crystal & space group & system & theory & remark & result \\
\hline
antipolar Pbca phase of HfO$_2$ with 6.25% Ti substitution on the cation sublattice & - & epitaxially strained to the (001) plane of the polar phase at +3% biaxial strain, in its own lowest-energy orientation, single Hf$_{30}$Ti$_2$O$_{64}$ SQS & r2SCAN+rVV10 & - & effective CN of Ti 5.9; d$_{mean}$(Ti), bond length 2.049 Å; effective CN of Hf 6.8; d$_{mean}$(Hf), bond length 2.153 Å; effective CN of O 3.4; d$_{mean}$(O), bond length 2.142 Å \\
free-standing (001) slab of polar orthorhombic (Pca21) Hf$_{0.5}$Zr$_{0.5}$O$_2$ with 4 cation layers & - & polar axis along c, alternating Hf/Zr layers, uptake of 2 H$_2$O per 26 Å² on each face, face polarity labels taken from the as-cut slab & PBEsol on r2SCAN+rVV10 geometries & the same calculation in r2SCAN+rVV10 missed its lab check; the film left that phase as it relaxed, and what it became depends on the search; rough, as the bare film leaves this phase & average adsorption energy E$_{ads}$ per H$_2$O molecule, referenced to the clean slab (negative if favourable) -1.390 eV \\
amorphous oxide with a metal composition of In:Ga:Zn = 5:1:6 & - & H atom (of a hydroxyl; nearest O at 1.015 and 1.56 Å; its O has Zn at 1.98 Å (which has 3 O), In at 2.21 Å (6 O), In at 2.23 Å (6 O)) at an O vacancy holding two H (charge +2; as one H on metal and a hydroxyl; the missing O was bonded to 1 In, 1 Ga and 1 Zn; nearest metals Zn at 1.7 Å, Ga at 2.0 Å, In at 2.8 Å, Zn at 3.3 Å and Zn at 3.3 Å) & LAK on r2SCAN geometries & such values missed their lab check, which had only other elements; a learned potential made the glass & electric quadrupole coupling constant C_Q of the ²H nucleus 0.154 MHz; quadrupolar asymmetry parameter η$_Q$ 0.04 \\
the aqueous cleavage of the Ge-Ge bond of GeH3-GeH3 (a cluster model of germanium) by HF2⁻ & - & 3 further explicit waters, etchant at 1 mol/L, direct path with no adduct & LC-ωPBE-D3(BJ)/SMD//B3LYP-D4 & this method missed its lab check; no saddle was found, so a constrained structure stands in for it & free energy of TS1 (forming Ge-F, breaking Ge-Ge) relative to isolated reactants at 25 °C 165.0 kJ/mol \\
amorphous oxide with a metal composition of In:Ga:Zn = 1:3:6 & - & O atom (bonded to 1 In and 3 Zn; 2.79 Å from the defect) at an O vacancy holding one H (charge -1; as H on metal; the missing O was bonded to 2 Ga and 2 Zn; nearest metals Ga at 1.3 Å, Zn at 1.8 Å, Zn at 2.0 Å, Zn at 3.1 Å and Ga at 3.6 Å) & r2SCAN & not checked against measurements; a learned potential made the glass; metals trap two of the electrons, and in HSE06 such forms are almost never as stable as charge +1; includes a lasting rearrangement of the glass; without the cell's charged background, about 0.2 eV higher per unit of positive charge; with the core hole its sign may differ & ΔE$_B$(O 1s, initial state) with respect to the pristine-film O average -0.42 eV; initial-state chemical shift of the O 1s XPS binding energy from the same atom's defect-free value -0.20 eV \\
HfO$_2$ in the polar orthorhombic Pca2_1 structure doped with Si at 6.25% of cation sites and containing uncompensated O vacancies at 1.56% of O sites & - & unstressed, disorder represented by a single Hf$_{30}$Si$_2$O$_{63}$ quasirandom cell & r2SCAN+rVV10 & not checked against measurements & a-axis lattice parameter 5.250 Å; cell parameter b 4.984 Å; unit-cell edge c 5.000 Å \\
C2H4 adsorbed on α-cristobalite SiO2(101) with 4.9 Si-CH3 per nm² & - & coverage 0.61 per nm², intact & RPBE-D3//r2SCAN+rVV10 & not checked against measurements & E$_{ads}$ (negative for stable adsorption) -0.24 eV \\
glassy InGaZnO$_4$ & - & O atom (bonded to 1 In, 1 Ga and 2 Zn; to 1 In, 2 Ga and 1 Zn without the defect; 3.53 Å from the defect) at interstitial H (charge -1; as a hydroxyl; nearest metals Zn at 2.4 Å, Ga at 2.5 Å, Ga at 2.5 Å, In at 2.7 Å and Zn at 3.2 Å) & LAK on r2SCAN geometries & such values missed their lab check; a learned potential made the glass; metals trap two of the electrons, and in HSE06 such forms are almost never as stable as charge +1; includes a lasting rearrangement of the glass & oxygen-17 quadrupolar coupling C_Q 3.84 MHz \\
niobium disilicide (NbSi$_2$) & P6$_2$22 & freestanding nanowire (growth direction [0001], diameter 0.65 nm), 15-atom Nb$_5$Si$_{10}$ repeat unit & r2SCAN & - & N$_{broken}$/N$_{bulk}$ for bonds no longer than 3.14 Å in the ideal cut 41 %; undercoordinated atom fraction (as cut, before relaxation) 93 % \\
HfO$_2$ (polar orthorhombic, No. 29) doped with Sc and Ta on 12.5% and 12.5% of the cation sites respectively & - & σ = 0, Hf$_{24}$Sc$_4$Ta$_4$O$_{64}$ SQS (one configuration), homogeneous P reversal through Pbcm, O anions traversing the metal planes & r2SCAN+rVV10 & this method missed its lab check; real films switch at far lower fields & intrinsic E$_c$ from the steepest slope of the path (forward) 18.5 MV/cm; intrinsic E$_c$ from the steepest slope of the path (backward) 17.7 MV/cm \\
alpha-alumina & - & H at the O position (H$_{O}$), charge state -1, off-site H (interstitial–vacancy-like), free-carrier scattering neglected, defect concentration 1×10²⁰ cm⁻³, directionally averaged & r2SCAN + T-matrix and Boltzmann transport & this method missed its lab check on dopants that give free carriers; the defect's scattering is probably a little low & LTC at 300 K with the defect modelled solely by changes in interatomic force constants 29.0 W m-1 K-1 \\
Li + Ru system (two neutral atoms in free space) & - & lowest-lying state found, classical elastic scattering, repulsive part of the interaction, vs. relative kinetic energy & scalar-relativistic PBE0 & not checked against measurements & momentum-transfer cross section at 100 eV 1.89 Å²; momentum-transfer cross section at 300 eV 1.01 Å²; momentum-transfer cross section at 1000 eV 0.444 Å²; momentum-transfer cross section at 3000 eV 0.173 Å² \\
gaseous TaH2F⁺ & - & doublet, cation of: fluorodihydridotantalum & ωB97X-D3(BJ) & - & ZPE 0.406 eV \\
reaction [La(H$_2$PO$_4$)(H$_2$O)$_8$]²⁺ ⇌ [La(HPO$_4$)(H$_2$O)$_8$]⁺ + H⁺ in aqueous solution & - & ligand, in any protonation state: phosphate & LC-ωPBE-D3(BJ)/SMD//B3LYP-D4 with no outer waters and a literature proton hydration energy & the same calculation in ωB97M-V/SMD missed its lab check; the method's mean absolute error on like measurements is 4.1 log units & dissociation constant (pKa, 25 °C) 6.5 \\
otherwise H-passivated Si(001)-2×1 surface & - & reaction Si2H6(g) → SiH3* + SiH3* (dissociative adsorption; SiH3 goes to the Si atom and SiH3 to the C atom) at the two atoms of one dimer (bare Si and bare C), lateral cell area of 2.36 nm² & transition-state theory on RPBE//r2SCAN+rVV10 & r2SCAN+rVV10 missed its lab check on barriers & log10 of the gas-surface reaction rate in s⁻¹ per free site at a reactant gas pressure of 1 Torr and 400 °C -5.4; log10 of the gas-surface reaction rate in s⁻¹ per free site at a reactant gas pressure of 1 Torr and 600 °C -3.7; log10 of the gas-surface reaction rate in s⁻¹ per free site at a reactant gas pressure of 1 Torr and 800 °C -2.7; log10 of the gas-surface reaction rate in s⁻¹ per free site at a reactant gas pressure of 1 Torr and 1000 °C -1.9 \\
the reaction HN(CH3)2* → N(CH3)2* + H* on Ru(0001) & - & - & non-spin-polarized r2SCAN+rVV10//rev-vdW-DF2 in VASP & the same calculation in rev-vdW-DF2 missed its lab check; these minima needn't be the lowest & E$_{TS}$ − E$_{min}$, with min the local minimum just before the transition state 1.186 eV; reverse barrier from the local minimum just after the transition state 0.888 eV \\
gaseous ScF2 & - & name: scandium difluoride & ωB97X-D3(BJ) & - & centre-to-ligand Sc–F distance 1.840 Å; bond angle ∠(F–Sc–F) 122 deg \\
indium zinc oxide (amorphous, 5 In per 1 Zn) & - & In atom (bonded to 4 O; to 5 O without the defect; 2.61 Å from the defect) at an O vacancy (charge +2; the missing O was bonded to 3 In and 1 Zn; nearest metals Zn at 2.5 Å, In at 2.6 Å, In at 2.7 Å, In at 2.7 Å and In at 3.0 Å) & HSE06 on r2SCAN geometries & such values missed their lab check, which had only other elements; a learned potential made the glass; the sign means little, as η is near 1 & ¹¹⁵In nuclear quadrupole coupling constant (C_Q) -469 MHz \\
gaseous Si(OMe)(OiPr) & - & name: isopropoxo(methoxo)silicon & ωB97M-V//ωB97X-D3(BJ) & not checked against measurements & adiabatic IP 8.40 eV \\
non-polar orthorhombic (Pbcn) HfO2 with Mg on 3.12% of the cation sites and compensating vacancies on 1.56% of the O sites & - & stress-free, one quasi-random Hf31MgO63 cell & r2SCAN & not checked against measurements & calculated band gap (counting any defect levels) 4.4 eV \\
gas-phase reaction Cr(CO)5 → Cr(CO)4 + CO & - & - & ωB97M(2)//PBE0-D3(BJ) & this method missed its lab check & BDE at 298 K 170.2 kJ/mol \\
alpha-beryllium oxide & - & B–Li complex (B$_{Be}$–Li$_{Be}$), charge 0, Cs symmetry, atom: the defect's Li, with 4 O as neighbours & r2SCAN & - & single-atom spring constant k$_{max}$ along the stiffest direction with all other atoms clamped 10.9 eV/Å²; self-force constant along the middle principal axis with the rest of the lattice frozen 9.99 eV/Å²; lowest eigenvalue of the single-atom Hessian (all other atoms frozen) 9.33 eV/Å² \\
aqueous-phase [TaO(C$_6$H$_4$NO$_2$)(OH)$_2$(H$_2$O)] & - & distorted octahedral, singlet, ligand bound by 1 carboxyl O and 1 ring N; ligand, in any protonation state: picolinate & ωB97M-V/SMD//B3LYP-D4 with no outer waters & - & ε$_{HOMO}$ -10.201 eV; E$_{LUMO}$ (possibly a diffuse state) -0.150 eV; solvation energy from a continuum solvent model -181.4 kJ/mol; molecular dipole moment 16.05 D \\
the reaction NH2NH* → NH2* + NH* on Mo(321) & - & - & harmonic transition-state theory on optB88-vdW//rev-vdW-DF2 & the same calculation in rev-vdW-DF2 missed its lab check on barriers & decadic logarithm of the forward rate coefficient in s⁻¹ at 200 °C 9.8; decadic logarithm of the forward rate coefficient in s⁻¹ at 300 °C 10.5; decadic logarithm of the forward rate coefficient in s⁻¹ at 400 °C 11.0; common logarithm of the rate constant of the back reaction in s⁻¹ per site, at 300 °C and unit coverages -15.0 \\
TiO$_2$:La,F (rutile, 1 La_Ti + 1 F_O in 16 f.u.) & - & lowest-energy arrangement identified, zero stress, space group Cm (No. 8), axes of the ideal rutile cell with a ≤ b & LDA & the same calculation in PBEsol on the r2SCAN+rVV10 structure missed its lab check; the rutile cell is partly reconstructed; the rutile cell can't hold a distortion that may lower it & high-frequency dielectric constant along a 6.79; ion-clamped dielectric constant along b 6.88; c-axis electronic dielectric constant 7.90 \\
gaseous GaCl2(SMe2) & - & name: dichloro(dimethyl sulfide)gallium & ωB97M-V//ωB97X-D3(BJ) & not checked against measurements & adiabatic electron affinity 2.58 eV \\
gas-phase bond fission of NbOF$_2$ yielding NbOF + F & - & - & ωB97M-V//ωB97X-D3(BJ) & not checked against measurements & bond dissociation energy at 0 K 6.36 eV \\
monoclinic gallium oxide & - & Ga self-interstitial (Ga$_{i}$), charge state +2, total spin 1/2, point group approx. Cs & PBEsol on HSE06 geometries & this charge is never the stable one & N↑ − N↓ summed over all Ga atoms 0.46 electrons; N↑ − N↓ summed over all O atoms 0.54 electrons \\
indium antimonide-I & - & Ru at the In position (Ru$_{In}$), using elemental reference phases for the atomic chemical potentials & rev-vdW-DF2 with HSE06 band edges & an unsure finite-size correction; not checked against measurements & defect formation enthalpy with the Fermi energy at midgap 1.76 eV; stable charge state q at midgap E$_F$ 1 e \\
gas-phase reaction Si(NCO)(OMe)3 → Si(OMe)3 + NCO & - & - & a collision-limit estimate on CCSD(T)//PBE0-D3(BJ) & not checked against measurements & log10 of the upper limit to the high-pressure-limit rate constant (s⁻¹) at 200 °C -40.9; log10 of the upper limit to the high-pressure-limit rate constant (s⁻¹) at 300 °C -30.5; log10 of the upper limit to the high-pressure-limit rate constant (s⁻¹) at 400 °C -23.3 \\
diamond cubic silicon & Fd$\bar{3}$m & As interstitial (As$_{i}$), M$_{tot}$ = 1 μ_B at q = 0, M$_{tot}$ = 0 μ_B at q = -1 & r2SCAN & such energies were too low in their lab check & vertical optical emission energy, conduction band to defect, charge 0 before capture 0.14 eV; vertical absorption energy for exciting an electron from the defect at charge -1 to the conduction band 0.35 eV; vertical transition energy for radiative hole capture, initial charge state -1 0.42 eV; vertical photoionisation energy for hole release from charge state 0 0.63 eV \\
hydroxylated monoclinic ZrO2(-111), with 4.5 bridging OH per nm² & - & C atom (in C6H6N; bonded to H and 2 C, and to Zr of the surface) of the adsorbed product of the step OH* + aniline → NHPh* + H2O, coverage 0.75 per nm² & r2SCAN on r2SCAN+rVV10 geometries & the product may have lower forms & C Bader charge (ground state) -0.15 e; q$_{Bader}$(C) with the core hole (hole charge included) -1.31 e; extra electrons in the adsorbate's Bader volumes with the core hole relative to the ground state (overestimate of charge transfer) 0.19 \\